First-principles data

## Na5InO4 (space group Pmmn), (010) surface, 11.4 Å film
PBEsol results
surface energy γ: 0.72 J m⁻²

## Ga5AlN3As3 (space group No. 156), Zn dopant on a Ga site (site 5 of 5), substituted fraction x = 1/15
PBEsol results
remark: doubtful: the cell isn't fully relaxed
substitution energy: 0.03 eV

## BaPd2SnSb(100) (space group No. 129), 4.7-Å-thick slab
HSE06 results
calculated band-gap energy: 0.00 eV

## α-vanadium pentoxide, Sb dopant on a vanadium site, substituted fraction x = 1/8
r2SCAN results
remark: doubtful
substitution energy: 4.89 eV

## MgBiS2Br, (100) film, about 13 Å thick (on the ordered crystal's own axes), with Sb for the outermost Bi
r2SCAN results
ionisation energy: 5.94 eV

## CaCu4Zn4(101) (space group No. 87), 3.8-Å-thick slab
PBEsol results
surface energy γ: 1.19 J m⁻²

## Ca2Au3Bi (space group P6/mmm), Na substituting for Ca (next to 12 Au and 2 Ca), 1 in 12
LDA results
remark: doubtful
average DOS within approximately ±0.4 eV of the Fermi level: 0.366 states/eV per atom

## Ba4SrGaAl5 (space group No. 187), neutral Al-on-Ba antisite (14-fold site), 44-site supercell, all Δμ = 0 relative to the elemental phases
r2SCAN results
defect formation enthalpy ΔHf: 1.29 eV

## Sr2IrAuIn4 (space group Amm2)
PET-OMat-S (machine-learned potential) results
bulk modulus B0: 50 GPa

## layered lithium niobite, Pt dopant on a Nb site, substituted fraction x = 1/8
HSE06 results
calculated widest gap in the density of states around EF: 0.452 eV
calculated HOMO-LUMO energy gap ΔEHL: 0.452 eV
M_tot per cell: 1 μ_B
maximum site-projected spin moment: 0.120 μ_B

## ZrTiN2 (space group No. 99), P dopant on a N site (site 3 of 6), substituted fraction x = 1/24
HSE06 results
remark: doubtful: it includes the strain energy of another functional's geometry
substitution energy: 4.33 eV

## Heusler TiPd2Al(110), 19.7-Å-thick slab
optB86b-vdW results
remark: doubtful: it includes the strain energy of another functional's geometry
surface energy γ: 1.73 J m⁻²